Calculated properties

compound & symmetry & case & method & remark & result \\
\hline
WTa$_2$(0 0 1) & I4/mmm, tetragonal & outermost layer Ta, subsurface W & r2SCAN & - & work function φ 3.97 eV \\
ottemannite Sn$_2$S$_3$ & - & point defect $\mathrm{N_{S}}$, site 4c at 0.02 0.25 0.39 & r²SCAN+rVV10 with HSE06 band edges & - & N$_{unpaired}$ (q = +1) 0.00; N$_{unpaired}$ (q = 0) 1; N$_{unpaired}$ (q = -1) 0.00 \\
RbSb$_2$Po$_4$ & P$\bar{1}$, triclinic & point defect $\mathrm{V_{Rb}}$, in the growth that favours it most & r²SCAN+rVV10 with HSE06 band edges & - & formation energy with the Fermi level at midgap 0.42 eV \\
Ni$_3$La(01$\bar{1}$2) & R$\bar{3}$m, rhombohedral & outermost layer 3 Ni, subsurface La & r2SCAN & - & surface energy γ 1.49 J m-2 \\
zinc-blende GaP & F-43m & Te on P's site next to Te on P's site & HSE06 & - & E$_b$ (positive means attraction) for ($\mathrm{Te_{P}}$-$\mathrm{Te_{P}}$)$^{••}$ formed from $\mathrm{Te_{P}}^{•}$ + $\mathrm{Te_{P}}^{•}$ -0.35 eV \\
GaN & - & In migration by the interstitial mechanism, wurtzite, charge +3 & HSE06 & In r2SCAN a form with the displaced host atom further from the guest, or the host further rearranged, lies up to 0.3 eV below the lowest compact form; this method missed its lab check & hopping barrier within the (0 0 1) plane 1.07 eV \\
K$_2$TeO$_3$ & P$\bar{3}$, trigonal & point defect $\mathrm{H_{i}}$, in the growth that favours it most & r²SCAN with HSE06 band edges & - & formation energy with the Fermi level at midgap 1.01 eV \\
AgSnO(AsO4) & C2/c & Dy on Ag's site, in equilibrium with the phases into which the crystal would decompose & r²SCAN with HSE06 band edges & further charges may be stable & formation energy in the +2 charge state with the Fermi level at the valence band maximum -1.03 eV; formation energy in the +1 charge state with the Fermi level at the valence band maximum 1.09 eV; formation energy in the 0 charge state with the Fermi level at the valence band maximum 3.35 eV \\